Simulation summary

Formula; Space group; Method; net magnetic moment μ [μB/atom]
Sc₂HgO₄; Fd3̄m; PBE; 0.0
NaHfSe2; P-3m1; r²SCAN; 0.0